PBEsol predicts that Sr4In2Ga (R-3m) has a c33 of 45.82 GPa, a c44 of 13.73 GPa, a Hill-averaged Poisson ratio of 0.262, a polycrystalline longitudinal elastic wave velocity vl of 3.177 km/s, a polycrystalline shear wave velocity of 1.805 km/s and an elastic Debye temperature θD of 182.0 K.
r2SCAN+D3(BJ) gives the neutral W_V defect (site 2 of 2) in TaWV2S8 (tantalum tungsten vanadium sulfide) (P3m1) (vs. pure elements, 36 atoms/cell) (remark: doubtful: it includes the strain energy of another functional's geometry) a ΔEf of 0.69 eV.
HSE06 predicts that a (101)-oriented film of intermetallic W2Cr (approximately 12 Å thick, {310} in cubic notation, with silicon replacing the outermost tungsten) has a near-Fermi-level density of states (DOS, window half-width ≈ 0.2 eV) of 0.378 states/eV per atom.
PET-OMat-S (machine-learned potential) gives intermetallic Zr4Ti2NbBi (Amm2) a formation energy of -0.01 eV atom⁻¹.
GW (G0W0 from PBEsol) gives the (110) surface plane of In2SnSe (indium tin selenide) (I-42d) (slab thickness = 4.5 Å) a calculated Eg of 2.21 eV.
HSE06 predicts that the intermetallic MoAl (100) surface (P4/nmm) (slab thickness = 4.8 Å) (remark: doubtful: it includes the strain energy of another functional's geometry) has a surface energy σ of 2.86 J/m².
LDA gives the (001) surface of MgScGa (Pnma) (4.1 Å film) a near-Fermi-level density of states (DOS, window half-width ≈ 0.2 eV) of 1.289 states/eV per atom.
PBEsol predicts that a neutral Ru vacancy in V3RuRh4 (Amm2) (32-atom cell) has a near-Fermi-level density of states (DOS, window half-width ≈ 0.4 eV) of 1.049 states/eV per atom, a spin polarization near the Fermi level of 0.83 %, a cell spin magnetic moment of 0.697 Bohr magnetons and a highest spin moment of any atom of 0.214 Bohr magnetons.
r²SCAN gives the intermetallic Nb3In (110) surface (P4/mmm) (slab thickness = 12.0 Å) a surface energy σ of 1.91 J/m².
LDA gives the Zr6CN2 (10-10) surface (P-31m) (slab thickness = 19.6 Å) a workfunction of 3.27 eV.
HSEsol gives a neutral Cl vacancy (next to 1 Cd and 2 Mg) in a sheet of MgCd2Cl6 (27-atom cell) (remark: doubtful) an ionization energy of 5.61 eV.
r²SCAN predicts that the I_Se defect (site 1 of 2) in Mo2S3Se (R3m) (1/6 substitution) (remark: doubtful: the moment doesn't fit the electron count, so bands are partly filled on this k-mesh) has a cell spin magnetic moment of 0.621 Bohr magnetons and a highest spin moment of any atom of 0.111 Bohr magnetons.